Within DD-r2SCAN + one-dimensional multiphonon theory with HSE06 coupling, Mg on Si's site next to a vacancy of Si in 4H-SiC [P63mc] (on the hexagonal site of Si and the quasi-cubic site of Si, net spin 2 μB at charge -2 and 3 μB at charge -3) (remark: the same atoms are lower as another defect; the spin is unsure; may be a broken-symmetry spin state; the pair isn't bound at some charges; other routes probably dominate; such values missed their lab check badly, and real capture can be far faster) is found to have an electron capture cross section by direct multiphonon emission at 300 K for the defect in charge state -2 of 1.1e-24 cm².